Simulation summary

formula	space group	system	theory	result
NbW2S5Te	Cm, monoclinic	-1% isotropic strain within the (010) plane	r²SCAN+D3(BJ)	cell length a 12.60 angstrom; unit-cell edge length b 3.306 angstrom; c 9.869 angstrom; volumetric mass density 7.128 g/cc; average nearest-neighbour interatomic distance 2.439 angstrom; d_min(W–first shell) 2.378 angstrom
FeCo2PtN	P4/mmm, tetragonal	+1% isotropic strain within the (001) plane	DFT (PBEsol)	cell length a 3.776 angstrom; c 3.792 angstrom; volumetric mass density 11.76 g/cc; average nearest-neighbour interatomic distance 2.046 angstrom; d_min(Fe–first shell) 1.896 angstrom; longest Fe–neighbour distance in the first coordination sphere 1.896 angstrom